First-principles data

[r2SCAN+rVV10] stannite Cu₂HgSnSe₄ [I-42m, #121], Fe replacing Sn (FeSn), 1 in 4: calculated energy of the lowest unoccupied state relative to the highest occupied state = 0.000 eV
[r²SCAN] ordered CdS₀.₆Se₀.₄ [Immm, #71], P replacing S (PS) (site 1 of 2), 1 in 9: calculated energy of the lowest unoccupied state relative to the highest occupied state = 0.000 eV
[GGA-PBEsol] LuNbN₂ (lutetium niobium nitride) [P6₃/mmc, #194], neutral vacant Nb site (VNb), 32-atom cell: calculated energy of the lowest unoccupied state relative to the highest occupied state = 0.000 eV
[HSE] K2Sn2S5 [C2/c], As substituting for S (site 1 of 3), 1 in 20: calculated energy of the lowest unoccupied state relative to the highest occupied state = 1.503 eV, net spin magnetization integrated over the cell = 1 Bohr magnetons, max. atomic spin moment ms = 0.525 Bohr magnetons